First-principles data

Calculations on the G-type lanthanum pyrosilicate(103) surface with DFT (r2SCAN) yield a specific surface energy of 1.03 J/m².
Calculations on the Li$_2$VO$_3$(10$\bar{1}$) surface (space group C2/m) with DFT (r2SCAN) yield a specific surface energy of 0.72 J/m².
Calculations on the LaBiO$_2$Te(130) surface (space group Cmcm) with DFT (r2SCAN) yield a specific surface energy of 0.63 J/m².
With DFT (r2SCAN), we obtain for the (101) surface of Mn3Ta2O8 (space group I41/a) (remark: may be polar) a specific surface energy of 1.18 J/m².
With r2SCAN+rVV10, we obtain for the (24-1) surface of Te3Se3 (space group Cm) a specific surface energy of 0.10 J/m².
With DFT (r2SCAN), we obtain for the (1-10) surface of Cu12Al4Ge3SiS20 (space group P1) a specific surface energy of 0.52 J/m².
With DFT (r2SCAN), we obtain for the MnBeB$_3$(110) surface (space group P2/m) a specific surface energy of 2.12 J/m².
With r2SCAN+rVV10, we obtain for the Ga$_3$AsS$_3$(11$\bar{2}$0) surface (space group R3m) (remark: may be polar) a specific surface energy of 0.97 J/m².
With DFT (r2SCAN), we obtain for the lithium digermanate(010) surface (space group Imm2) a specific surface energy of 0.58 J/m².
Calculations on the Ti$_4$Be$_2$C$_5$(01$\bar{1}$3) surface (space group P$\bar{3}$m1) with DFT (r2SCAN) yield a specific surface energy of 1.78 J/m².
With DFT (r2SCAN), we obtain for the In$_{16}$O$_{17}$(107) surface (space group I$\bar{4}$m2) (remark: may be polar) a specific surface energy of 0.72 J/m².
Calculations on the ZrNb$_7$(211) surface (space group Im$\bar{3}$m) with DFT (r2SCAN) yield a specific surface energy of 2.21 J/m².
Calculations on the ThSb$_2$O$_7$(130) surface (space group Imma) with DFT (r2SCAN) (remark: may be polar) yield a specific surface energy of 1.49 J/m².
With DFT (r2SCAN), we obtain for the Sn$_4$As(01$\bar{1}$2) surface (space group R$\bar{3}$m) (remark: perhaps lowered by a distortion) a specific surface energy of 0.43 J/m².
With DFT (r2SCAN), we obtain for the CsHgGaTe$_3$(001) surface (space group C2/c) a specific surface energy of 0.15 J/m².
Calculations on the trifluoramine(01$\bar{1}$2) surface (space group R3m) with r2SCAN+rVV10 yield a specific surface energy of 0.08 J/m².
Calculations on the Zn$_2$Al$_3$SiAsTe$_7$(010) surface (space group Pm) with DFT (r2SCAN) yield a specific surface energy of 0.44 J/m².
With DFT (r2SCAN), we obtain for the MgBe$_{25}$Te$_{26}$(12$\bar{3}$0) surface (space group P3) a specific surface energy of 0.39 J/m².
With DFT (r2SCAN), we obtain for the ordered Hf$_{0.5}$Zr$_{0.5}$Au$_3$(101) surface (space group Pmm2) a specific surface energy of 1.27 J/m².
Calculations on the vanadium(IV) oxide(100) surface (space group I4/m) with DFT (r2SCAN) yield a specific surface energy of 0.50 J/m².
Calculations on the (111) surface of Sm2Au9Al3 (space group C2/c) with DFT (r2SCAN) yield a specific surface energy of 1.11 J/m².
Calculations on the (112) surface of Y5Zr6NbN12 (space group P4/mmm) with DFT (PBEsol) yield a specific surface energy of 1.41 J/m².
With DFT (r2SCAN), we obtain for the (021) surface of Sc4GaO (space group Cmcm) a specific surface energy of 1.25 J/m².
With DFT (r2SCAN), we obtain for the YB$_2$C$_2$(102) surface (space group P4/mbm) a specific surface energy of 1.89 J/m².